First-principles data

| Formula | Case | Functional | Remark | Result |
|---|---|---|---|---|
| SiHCl* → SiH* + Cl* on the Si-terminated CoSi2(111) surface | - | harmonic transition-state theory on rev-vdW-DF2 | this method missed its lab check on barriers; the barrier may be too low, as DFT didn't follow the whole path | log10 of the rate constant of the forward reaction in s⁻¹ at 200 °C 4.5; log10 of the rate constant of the forward reaction in s⁻¹ at 300 °C 5.9; log10 of the rate constant of the forward reaction in s⁻¹ at 400 °C 6.9; 300 °C reverse rate constant per site at unit coverages, log10(k/s⁻¹) 7.0 |
| bond-breaking step that turns adsorbed CH3CCHC into adsorbed CH2CCHC plus hydrogen adatom on Al/Ir-terminated IrAl(110) | - | harmonic transition-state theory on RPBE//rev-vdW-DF2 | - | log10 of the rate constant of the forward reaction in s⁻¹ at 200 °C 2.2; log10 of the rate constant of the forward reaction in s⁻¹ at 300 °C 3.8; log10 of the rate constant of the forward reaction in s⁻¹ at 400 °C 4.9; 300 °C reverse rate constant per site at unit coverages, log10(k/s⁻¹) 5.6 |
| reaction cyclo[C(CCH)CCHCHCH]* → cyclo[C(C)CCHCHCH]* + CH* on Al/Ni-terminated NiAl(110) | - | harmonic transition-state theory on RPBE//rev-vdW-DF2 | - | log10 of the rate constant of the forward reaction in s⁻¹ at 200 °C -5.2; log10 of the rate constant of the forward reaction in s⁻¹ at 300 °C -2.1; log10 of the rate constant of the forward reaction in s⁻¹ at 400 °C 0.1; 300 °C reverse rate constant per site at unit coverages, log10(k/s⁻¹) 4.7 |
| the reaction SiH2Cl* → SiH2* + Cl* on Ru/Si-terminated CsCl-type RuSi(110) | - | harmonic transition-state theory on rev-vdW-DF2 | this method missed its lab check on barriers | log10 of the rate constant of the forward reaction in s⁻¹ at 200 °C 5.0; log10 of the rate constant of the forward reaction in s⁻¹ at 300 °C 6.4; log10 of the rate constant of the forward reaction in s⁻¹ at 400 °C 7.4; 300 °C reverse rate constant per site at unit coverages, log10(k/s⁻¹) 11.5 |
| RuO4* dissociation to RuO3* + O* on NH/Ru(0001) with 5.9 NH species/nm² | A = 1.02 nm² | harmonic transition-state theory on rev-vdW-DF2 | this method missed its lab check on clean surfaces' barriers; an adsorbed state may be short-lived; may be too fast, as any rise to the separated fragments isn't counted | log10 of the rate constant of the forward reaction in s⁻¹ at 200 °C 12.4; log10 of the rate constant of the forward reaction in s⁻¹ at 300 °C 12.4; log10 of the rate constant of the forward reaction in s⁻¹ at 400 °C 12.5 |
| MoO2(NH3)Cl* → MoO2Cl* + NH3* on the Mo/N-terminated β-Mo2N(001) surface | - | harmonic transition-state theory on RPBE//rev-vdW-DF2 | DFT didn't follow the whole path | log10 of the rate constant of the forward reaction in s⁻¹ at 200 °C 10.0; log10 of the rate constant of the forward reaction in s⁻¹ at 300 °C 10.4; log10 of the rate constant of the forward reaction in s⁻¹ at 400 °C 10.7 |
| decomposition of adsorbed MoO2(CH3)Cl to adsorbed MoO2Cl and adsorbed CH3 on the Mo(110) surface | - | harmonic transition-state theory on optB88-vdW//rev-vdW-DF2 | the same calculation in rev-vdW-DF2 missed its lab check on barriers; the barrier may be too low, as DFT didn't follow the whole path | log10 of the rate constant of the forward reaction in s⁻¹ at 200 °C 9.6; log10 of the rate constant of the forward reaction in s⁻¹ at 300 °C 10.2; log10 of the rate constant of the forward reaction in s⁻¹ at 400 °C 10.6; 300 °C reverse rate constant per site at unit coverages, log10(k/s⁻¹) 6.2 |
| bond scission of adsorbed WOCl3 that gives WOCl2* and Cl* on tungsten (110) | - | harmonic transition-state theory on r2SCAN+rVV10//rev-vdW-DF2 | the same calculation in rev-vdW-DF2 missed its lab check on barriers; further bonds break past the saddle | log10 of the rate constant of the forward reaction in s⁻¹ at 200 °C 10.7; log10 of the rate constant of the forward reaction in s⁻¹ at 300 °C 11.1; log10 of the rate constant of the forward reaction in s⁻¹ at 400 °C 11.3; 300 °C reverse rate constant per site at unit coverages, log10(k/s⁻¹) 6.3 |